Computed values

ZnNiTe in No. 160 by r2SCAN+rVV10 -> layer thickness between outermost nuclei 4.98 Å, layer strain when freed 0.0 %, layer spacing in the crystal 8.22 Å, shortest contact between layers 3.98 Å
AlSe in No. 12 by r2SCAN+rVV10 -> layer thickness between outermost nuclei 5.47 Å, layer spacing in the crystal 7.25 Å, shortest contact between layers 3.79 Å
HfSiTe₄ in No. 36 by r2SCAN+rVV10 -> layer thickness between outermost nuclei 7.34 Å, layer spacing in the crystal 8.03 Å, shortest contact between layers 3.64 Å
Nb₂PdTe₆ in No. 12 by r2SCAN+rVV10 -> layer thickness between outermost nuclei 4.25 Å, layer spacing in the crystal 6.78 Å, shortest contact between layers 3.75 Å